Simulation summary

At the GGA-PBEsol level, the (100) surface of AlSc4N5 (I4/m) (3.5 Å film) shows an ionization energy of 3.89 eV.
According to DFT-LDA, the (010) surface of Ga4AlP5 (Imm2) (9.7 Å film) has an ionization energy of 5.59 eV.
According to GGA-PBEsol, a thin (110)-oriented layer of BYNO (Ba2YNbO6) (about 9 Å thick) has an ionization energy of 5.35 eV.
At the GGA-PBEsol level, the (11-20) GaInN2 surface (No. 156) (10.1 Å film) shows an ionization energy of 5.43 eV.